Calculated properties

Calculations on solid La(hmds)(C5Me5)2 (molecular crystal, space group P3̄, Z = 6 in the primitive cell) with r2SCAN-D4//rev-vdW-DF2 (remark: the same calculation in rev-vdW-DF2 missed its lab check on differences between like compounds) yield a magnitude of the static lattice energy (vibrations neglected) of 129.8 kJ/mol, a ΔH_sub(298 K) estimated as ΔE_static − 2RT of 124.9 kJ/mol and a dispersion component (D4) of the static energy of sublimation of 96.5 kJ/mol. Calculations on the sublimation Fe2(hmds)2(NHtBu)2(s) → Fe2(hmds)2(NHtBu)2(g) (ordered model of a disordered molecular solid, P21/c symmetry, primitive-cell Z = 2) with r2SCAN-D4//rev-vdW-DF2 (remark: the same calculation in rev-vdW-DF2 missed its lab check on differences between like compounds; the crystal's bond lengths may be wrong, to judge by measurements) yield a magnitude of the static lattice energy (vibrations neglected) of 126.2 kJ/mol, a ΔH_sub(298 K) estimated as ΔE_static − 2RT of 121.2 kJ/mol and a dispersion component (D4) of the static energy of sublimation of 96.2 kJ/mol. Calculations on the sublimation 1/2 Ga2(C4H11OSi)2(CH2SiMe3)4(s) → GaC12H33OSi3(g) (C4H11OSi has SMILES C[Si](C)(C)C[O-], CH2SiMe3 has SMILES C[Si](C)(C)[CH2-]) (molecular crystal, space group P1̄, Z = 2 in the primitive cell) with rev-vdW-DF2 (remark: this method missed its lab check on differences between like compounds; this functional's sublimation energies depend on the pseudopotentials) yield a magnitude of the static lattice energy (vibrations neglected) of 170.8 kJ/mol and a ΔH_sub(298 K) of 165.7 kJ/mol. With r2SCAN+rVV10//rev-vdW-DF2, we obtain for solid Y(C9H15O2)3(phen) (C9H15O2 has SMILES CC(C)C(=O)C=C([O-])C(C)C) (molecular crystal, SG P21/c, 4 f.u./primitive cell, hypothetical packing modeled on the Dy analog) (remark: the same calculation in rev-vdW-DF2 missed its lab check on differences between like compounds) a magnitude of the static lattice energy (vibrations neglected) of 206.5 kJ/mol and a ΔH_sub(298 K) estimated as ΔE_static − 2RT of 201.6 kJ/mol. With rev-vdW-DF2, we obtain for solid Ga(C9H15N2)2(Me) (C9H15N2 has SMILES CC(C)(C)NCc1ccc[n-]1) (molecular crystal, SG P21/c, 8 f.u./primitive cell, hypothetical packing modeled on the Al analog) (remark: this method missed its lab check on differences between like compounds; this functional's sublimation energies depend on the pseudopotentials) a magnitude of the static lattice energy (vibrations neglected) of 135.2 kJ/mol, a ΔH_sub(298 K) estimated as ΔE_static − 2RT of 130.2 kJ/mol, an energy required to separate the crystal into isolated molecules frozen at their crystal geometry of 140.6 kJ/mol and a negative of the intramolecular strain energy in the crystal of -5.4 kJ/mol. Calculations on solid C24H43O5Sb (SMILES CC[O][Sb]12([O]C(C(C)(C)C)=CC(C(C)(C)C)=[O+]1)[O]C(C(C)(C)C)=C[C-](C(C)(C)C)[O]2) (molecular crystal, space group C2/c, 4 formula units per primitive cell, an ordered model of a disordered crystal) with r2SCAN-D4//rev-vdW-DF2 (remark: the same calculation in rev-vdW-DF2 missed its lab check on differences between like compounds) yield a magnitude of the static lattice energy (vibrations neglected) of 126.8 kJ/mol, a ΔH_sub(298 K) estimated as ΔE_static − 2RT of 121.9 kJ/mol and a dispersion component (D4) of the static energy of sublimation of 96.1 kJ/mol. With PBE0-D4//rev-vdW-DF2, we obtain for solid Lu(C13H28N3)3 (C13H28N3 has SMILES CC(C)N=C([N-]C(C)C)N(C(C)C)C(C)C) (molecular crystal, SG P21/c, 4 f.u./primitive cell, hypothetical packing modeled on the Ce analog) (remark: the same calculation in rev-vdW-DF2 missed its lab check on differences between like compounds) a magnitude of the static lattice energy (vibrations neglected) of 140.4 kJ/mol, a ΔH_sub(298 K) estimated as ΔE_static − 2RT of 135.4 kJ/mol and a dispersion component (D4) of the static energy of sublimation of 177.7 kJ/mol. With r2SCAN+rVV10//rev-vdW-DF2, we obtain for solid Cr(C13H14)(CO)3 (C13H14 has SMILES C=CCC1=C(C)Cc2ccccc21) (molecular crystal, space group P21/c, Z = 4 in the primitive cell) (remark: the same calculation in rev-vdW-DF2 missed its lab check on differences between like compounds) a magnitude of the static lattice energy (vibrations neglected) of 136.1 kJ/mol and a ΔH_sub(298 K) estimated as ΔE_static − 2RT of 131.1 kJ/mol. With r2SCAN+rVV10//rev-vdW-DF2, we obtain for the sublimation 1/2 Ti2(C7H17N2O)2(OiPr)6(s) → TiC16H38N2O4(g) (C7H17N2O has SMILES CN(C)CC([O-])CN(C)C) (molecular crystal, SG C2/c, 4 f.u./primitive cell, hypothetical packing from the Zr analog, disordered structure modeled as ordered) (remark: the same calculation in rev-vdW-DF2 missed its lab check on differences between like compounds; the molecule's bonding changes as it leaves the crystal) a magnitude of the static lattice energy (vibrations neglected) of 118.6 kJ/mol and a ΔH_sub(298 K) estimated as ΔE_static − 2RT of 113.7 kJ/mol. With r2SCAN-D4//rev-vdW-DF2, we obtain for solid Na(C10H20O5)(hfac) (C10H20O5 has SMILES C1COCCOCCOCCOCCO1) (molecular crystal, space group P-1, 2 formula units per primitive cell, an ordered model of a disordered crystal) (remark: the same calculation in rev-vdW-DF2 missed its lab check on differences between like compounds) a magnitude of the static lattice energy (vibrations neglected) of 140.7 kJ/mol, a ΔH_sub(298 K) of 134.3 kJ/mol and a dispersion component (D4) of the static energy of sublimation of 75.0 kJ/mol. Calculations on solid Ru(C16H20) (C16H20 has SMILES CC(C)(c1ccc[cH-]1)C(C)(C)c1ccc[cH-]1) (molecular crystal, space group P21/c, Z = 12 in the primitive cell) with PBE0-D4//rev-vdW-DF2 (remark: the same calculation in rev-vdW-DF2 missed its lab check on differences between like compounds) yield a magnitude of the static lattice energy (vibrations neglected) of 94.1 kJ/mol, a ΔH_sub(298 K) estimated as ΔE_static − 2RT of 89.1 kJ/mol and a dispersion component (D4) of the static energy of sublimation of 102.5 kJ/mol. Calculations on solid Ba(C11H14F6NO3)2 (C11H14F6NO3 has SMILES CCOCCOCCN=C(C=C([O-])C(F)(F)F)C(F)(F)F) (molecular P21 phase with a 4-formula-unit primitive cell) with r2SCAN+rVV10//rev-vdW-DF2 (remark: the same calculation in rev-vdW-DF2 missed its lab check on differences between like compounds) yield a magnitude of the static lattice energy (vibrations neglected) of 209.7 kJ/mol and a ΔH_sub(298 K) estimated as ΔE_static − 2RT of 204.7 kJ/mol. With rev-vdW-DF2, we obtain for solid Mg(C12H27N2Si)2 (C12H27N2Si has SMILES CC(C)(C)[N-][Si](C)(C)CN1CCCCC1) (molecular crystal, space group P21/c, Z = 4 in the primitive cell) (remark: this method missed its lab check on differences between like compounds; this functional's sublimation energies depend on the pseudopotentials) a magnitude of the static lattice energy (vibrations neglected) of 158.4 kJ/mol, a ΔH_sub(298 K) estimated as ΔE_static − 2RT of 153.4 kJ/mol, an energy required to separate the crystal into isolated molecules frozen at their crystal geometry of 162.6 kJ/mol and a negative of the intramolecular strain energy in the crystal of -4.2 kJ/mol. With r2SCAN+rVV10//rev-vdW-DF2, we obtain for solid Sc(C12H19N2)(C5H5)2 (C12H19N2 has SMILES CC(C)N=C([N-]C(C)C)C1=CC=CC1) (molecular crystal, SG P21/c, 4 f.u./primitive cell, hypothetical packing modeled on the Y analog) (remark: the same calculation in rev-vdW-DF2 missed its lab check on differences between like compounds) a magnitude of the static lattice energy (vibrations neglected) of 139.9 kJ/mol and a ΔH_sub(298 K) estimated as ΔE_static − 2RT of 134.9 kJ/mol. Calculations on the sublimation Ga2(C12H26N2O2)2(Me)2(s) → Ga2(C12H26N2O2)2(Me)2(g) (C12H26N2O2 has SMILES CN(C)CCN(CC(C)(C)[O-])CC(C)(C)[O-]) (molecular crystal, SG P21/c, 2 f.u./primitive cell, hypothetical packing modeled on the Al analog) with r2SCAN+rVV10//rev-vdW-DF2 (remark: the same calculation in rev-vdW-DF2 missed its lab check on differences between like compounds) yield a magnitude of the static lattice energy (vibrations neglected) of 190.9 kJ/mol and a ΔH_sub(298 K) estimated as ΔE_static − 2RT of 185.9 kJ/mol.